N12-SX gives the (100) face of tetragonal H2 Sr2 Te1 in I4/mmm, tetragonal (thickness t = 8.2 Å) a conduction band minimum below the vacuum level of 1.40 eV.
hybrid DFT (HSE06) predicts that a Zn-on-Mg substitution in tetragonal Hf1 Mg1 N2 in I4_1/amd, tetragonal (1 out of 8) has a computed widest band gap in the vicinity of the Fermi level of 1.917 eV and a computed gap between the highest occupied and lowest unoccupied levels of 1.917 eV.
hybrid DFT (HSE06) gives a Mo-on-Si substitution (site 5 of 5) in 15R-silicon carbide (x_Mo = 2.86%) a computed widest band gap in the vicinity of the Fermi level of 1.765 eV, a computed gap between the highest occupied and lowest unoccupied levels of 1.765 eV, a net μ_spin per cell of 2 μB and a maximum site-projected spin moment of 1.159 μB. Experimentally, undoped SiC (15R, R3m) has a band gap of 3.02 eV.
optB88-vdW gives tetragonal Ge4 Ir3 La2 Rh1 in P-4m2, tetragonal an average DOS within approximately ±0.4 eV of the Fermi level of 0.557 states/eV per atom.